First-principles data

a rearranged form of fluorinated wurtzite ZnO(10-10), with F, after replacing 4.5 O per nm² by 2 F each (1.34 nm² cell) was studied in RPBE//r²SCAN+rVV10 (remark: a rebuilt layer, which a real surface needn't reach), where its shift of the vacuum level from the unmodified surface (against the potential deep in the slab) equals -0.14 eV.
The reaction Si-H + H2O → Si-OH + H2 of one molecule with one Si-H bond in a-SiCN:H with 39 at.% H (modeled as Si36N22C28H54) (for a single site chosen for its low-energy transition state, bond length 1.5 Å, the Si under attack bound to 1 H, 1 N and 2 C and the departing H to 1 Si) was studied in r²SCAN+rVV10 (remark: barely checked against measurements; the glass is a bond-switching model; probably about 0.2 eV too low, to judge by coupled cluster on molecules), where its transition-state energy (relative to the free gas and the empty glass) equals 1.18 eV and its activation barrier (from the molecule's lowest state beside the bond) equals 1.65 eV.
An H atom (neighbours In at 1.84 Å (which has 4 O), In at 2.05 Å (5 O); nearest O at 2.50 and 2.69 Å) at an O vacancy holding two H (charge +2; as one H on metal and a hydroxyl; the missing O was bonded to 3 In; nearest metals In at 2.0 Å, In at 2.2 Å, In at 2.2 Å, Ga at 3.0 Å and Zn at 3.1 Å) in amorphous 4:2:3 indium-gallium-zinc oxide was studied in HSE06 on r²SCAN geometries (remark: such values missed their lab check, which had only other elements; a learned potential made the glass), where its quadrupole coupling C_Q of ²H equals 0.055 MHz and its field-gradient asymmetry η equals 0.30.
An O atom (bonded to 2 In and 2 Ga; 3.33 Å from the defect) at interstitial H (charge -1; as H on metal; nearest metals In at 1.8 Å, Zn at 1.9 Å, Ga at 2.7 Å, In at 2.9 Å and In at 3.3 Å) in amorphous 3:1:1 indium-gallium-zinc oxide was studied in LAK on r²SCAN geometries (remark: such values missed their lab check; a learned potential made the glass; usually not the lowest form at this charge; the sign means little, as η is near 1), where its quadrupole coupling C_Q of ¹⁷O equals 1.50 MHz.
Within RPBE-D3//r²SCAN+rVV10, InCl3-adsorbed α-cristobalite SiO2 (101) surface, 4.9 single silanol groups/nm² (non-dissociative adsorption, θ = 0.61 nm⁻²) (remark: the same calculation in r2SCAN+rVV10 missed its lab check; counts from the monomer, though the vapour can be largely dimers) is found to have an adsorption energy (negative if bound) of -1.00 eV.
Rhodium on the copper sublattice at the γus configuration for (110) slip by 1/2[1-10] in Cu (space group Fm-3m, #225) was studied in RPBE on r²SCAN geometries (remark: not checked against measurements), where its segregation energy (on the site nearest the fault plane, negative if bound) equals 0.192 eV and its segregation energy (on the lowest site near the fault, negative if bound) equals 0.006 eV.
Within ωB97X-D3(BJ), gaseous GeMe2(SiH3) (name: dimethyl(silyl)germanium) is found to have a Ge-C distance (center to ligand) of 1.963 Å, a Ge-Si distance of 2.365 Å, a C-Ge-C angle of 109 degrees and a C-Ge-Si angle of 113 degrees.
Within scalar-relativistic r²SCAN, the Mg–Re pair (neutral atoms, isolated) (lowest electronic state found, positive when Re carries the partial positive charge) is found to have a dipole moment (2 Å apart) of -1.47 D, a dipole moment (2.2 Å apart) of 0.16 D, a dipole moment (2.4 Å apart) of -0.03 D and a dipole moment (2.6 Å apart) of -0.27 D.
the elementary step *SiH4 → *SiH3 + *H on tetragonal-phase MoSi2(110) with mixed Mo/Si termination was studied in harmonic transition-state theory on rev-vdW-DF2 (remark: this method missed its lab check on barriers), where its log10 of the forward rate constant in s⁻¹ (200 °C) equals 12.8, its log10 of the forward rate constant in s⁻¹ (300 °C) equals 12.9, its log10 of the forward rate constant in s⁻¹ (400 °C) equals 12.9, its log10 of the backward rate constant in s⁻¹ (300 °C, per site at unit coverages) equals 12.8 and its log10 of the reaction probability per collision from the gas (300 °C) equals 0.0.
H_i near the a-HfO2/a-SiO2 interface (depth of 4.0 Å in amorphous SiO2 from interface 2, 1 O neighbor(s) in charge state +1, 1 Si neighbor(s) in charge state -1) was studied in DFT-HSE06 (remark: one site in one model; its depth differs with its charge), where its net spin moment (charge state +1) equals 0.00 μB, its length of the H atom's shortest bond, to O (charge state +1) equals 0.983 Å and its intrinsic atomic orbital (IAO) charge of the H atom (charge state +1) equals 0.44 e.
the Σ9 (114)[1-10] symmetric tilt grain boundary in bcc W was studied in PBEsol + Landauer transport (remark: the same calculation in r2SCAN missed its lab check), where its specific resistance equals 1.22 fΩ m², its mean electron reflection probability equals 53.8 % and its Landauer conductance per area equals 0.4396 ×10¹⁵ S/m².
Within r²SCAN + Landauer transport, the MnP-type NiSi(010) / about 10 Å of melt-quenched TaN / MnP-type NiSi(010) junction (best of 3 small samples by total energy, bottom/middle/top order, close-packed rows ∥ close-packed rows) (remark: this method missed its lab check on sharp joins of pure metals; a learned potential made the glass) is found to have a specific resistance of 5.51 fΩ m², a mean electron reflection probability of 75.8 % and a Landauer conductance per area of 0.1374 ×10¹⁵ S/m².
Within optB88-vdW//rev-vdW-DF2, the reaction MoCp(NO)* → Mo(Cp)* + NO* on Mo(321) (remark: the same calculation in rev-vdW-DF2 missed its lab check; a lower path, on which other bonds change too, may exist) is found to have an activation barrier from the adsorbed reactant of 0.61 eV.
An O vacancy (charge +1; the missing O was bonded to 1 In, 1 Ga and 2 Zn; nearest metals Ga at 1.8 Å, Zn at 2.2 Å, In at 2.5 Å, Zn at 2.6 Å and Zn at 3.2 Å) in amorphous 1:1:4 indium-gallium-zinc oxide was studied in DFT-r2SCAN (remark: not checked against measurements; a learned potential made the glass; this form is never the stable one in HSE06), where its standard deviation of the whole ESR pattern from In, Ga and H hyperfine splittings equals 66.5 mT, its standard deviation of the whole ESR pattern from In, Ga and H hyperfine splittings (without the nucleus that adds most) equals 8.3 mT and its participation ratio of the spin (as a share of a cell of about 160 atoms) equals 0.054.
Within DFT (LDA), the polar Pca2₁ phase of HfO2 with 6.25 cat.% Ti ((111) film, +2% biaxial strain, Hf30Ti2O64 SQS cell, single domain, axis 1 = long axis, axis 3 ∥ P (fluorite reference)) (remark: not checked against measurements) is found to have an elastic constant C44 of 86 GPa, an elastic constant C55 of 70 GPa and an elastic constant C66 of 122 GPa.
Within DD-r²SCAN, substitutional B on the Ge site complexed with the H interstitial (B_Ge–H_i) in zinc-blende Si0.5Ge0.5 (ordered alloy, ground-state structure in each charge state) (remark: not checked against measurements) is found to have a relaxation volume (charge 0) of -9.7 Å³, a slope of the formation energy with tensile biaxial strain in the (001) plane (charge 0) of 68 meV/%, a slope of the formation energy with tensile strain under uniaxial stress along [110] (charge 0, minimum over orientations) of 11 meV/% and a slope of the formation energy with tensile strain under uniaxial stress along [110] (charge 0, maximum over orientations) of 54 meV/%.